Calculated properties

Compound, Symmetry, Theory, Remark, Result, lab value
Ce2FeCo3P4, "C222, orthorhombic", r2SCAN, doubtful, net moment 0.29 μB/atom, -
Zr3Au, "P4/mmm, tetragonal", OFR2, -, density of states within about 0.2 eV of the Fermi level 0.743 states/eV per atom; mean Fermi velocity 2.891 10⁵ m/s, -
scandium(III) sulfide, "C2/m, monoclinic", PBEsol, -, energy of formation -1.97 eV/atom, "Sc2S3 (Fddd): formation enthalpy -1171.5 kJ/mol, or -2.4284 eV/atom (298 K)"
Y3Au2Ga, "P4/mmm, tetragonal", PET-MAD-S 1.6 (machine-learned potential), -, energy of formation -0.83 eV/atom, -
BaSrGa4O8, "F-43m, cubic", r2SCAN, doubtful: the cell and its end members may not have kept one structure, energy of mixing from SrGa2O4 and BaGa2O4 in the Fd-3m structure 6.007 meV/atom, -
MgCd3SeTe3, "P3m1, trigonal", r2SCAN, -, lowest optical phonon at the zone centre (negative if imaginary) 24.91 cm⁻¹; mean lattice thermal conductivity at 300 K 4.397 W/(m K); lattice thermal conductivity across the c axis at 300 K 4.695 W/(m K); lattice thermal conductivity along the c axis at 300 K 3.801 W/(m K); mean lattice thermal conductivity at 300 K with a single isotope of each element 4.485 W/(m K), -
Zn4S2SeTe, "I-42m, tetragonal", AM05, -, calculated smallest direct gap 1.252 eV, -
Fr2AsOClF4, I4mm, r2SCAN, -, highest zone-centre vibration of the computed cell 891.5 cm⁻¹, -
In5GaS8, "I-4, tetragonal", PBEsol, -, bulk modulus 39 GPa, -
nickel disilicide, "P4/mmm, tetragonal", WC, -, energy of formation -0.25 eV/atom, "NiSi2 (CaF2 type, Fm-3m): formation enthalpy -20.7 kcal/mol"
CsKNa2Te2, "P4mm, tetragonal", rSCAN, -, mean electron mass 0.25 m_e, -
BeHgSi2P4, "I-4, tetragonal", PET-MAD-S 1.6 (machine-learned potential), -, shear modulus (Hill average) 52.22 GPa; Young's modulus (Hill average) 131.0 GPa; elastic constant C11 136.6 GPa; elastic constant C12 64.37 GPa; elastic constant C13 65.06 GPa; elastic constant C33 136.8 GPa, -